DFT results

compound; space group; case; method; remark; result
In2PAs (110) surface; P4/mmm, tetragonal; slab thickness = 8.3 Å; PBEsol; -; work function Φ 4.79 eV
Ta5Ru6Pt (001) surface; Immm, orthorhombic; slab thickness = 12.7 Å; r²SCAN+SOC; -; work function Φ 4.75 eV
Mg2SeI2; -; chlorine on the selenium site (ClSe) in a sheet, substitution level 1/9; PBEsol; doubtful; "total magnetic moment per cell 0.491 μB; largest atomic spin magnetic moment 0.015 μB"
HfTaNb2Ni4Si8; I4mm, tetragonal; -; MACE-MPA-0 (machine-learned potential); -; bulk modulus K 168 GPa
MnRu3In4Sn4; P4, tetragonal; -; r²SCAN; -; "N(E) within ~0.4 eV of EF 0.608 states/eV per atom; spin polarization ratio near the Fermi energy -3.12 %; largest atomic spin magnetic moment 3.523 μB"
MnAu2Ag; I-4m2; -; LDA; -; "N(E) within ~0.2 eV of EF 0.419 states/eV per atom; mean Fermi velocity ⟨vF⟩ 6.479 10⁵ m/s; spin polarization ratio near the Fermi energy -29.51 %; largest atomic spin magnetic moment 3.829 μB"
MnCo; Pmma, orthorhombic; -; PBEsol; -; mean atomic volume 10.0 Å^3/atom
WPt3; Pmmn, orthorhombic; -; EAM (force field); -; mean atomic volume 16.0 Å^3/atom